N3 Ta1 Zr1 in Ibca, orthorhombic, (111) surface plane
functional: r2SCAN
surface formation energy: 1.26 J m⁻²

Cu9 La2 Mn3 Sb7 in P-6, hexagonal
functional: r2SCAN
formation energy per atom: -0.31 eV atom⁻¹

Li3 P11 in R3, rhombohedral
functional: HSE06
computed E_gap: 2.46 eV

Cs2Ba2O3 in R-3m
functional: r2SCAN+rVV10
volume per atom: 25.2 Å³/atom